Simulation summary

With hybrid DFT (HSE06), we obtain for interstitial N next to interstitial N in wurtzite GaN [P63mc] (charge +1, spin 1/2, about C1 symmetry, nucleus: Ga with 4 N at 1.93 to 1.95 Å, 2.85 Å from the atom with the most spin) (remark: the isotropic part lacks core polarization) a Fermi contact term for ⁶⁹Ga of 83.5 MHz and a b(⁶⁹Ga) (axial hf term, A∥ = a + 2b) of 6.63 MHz.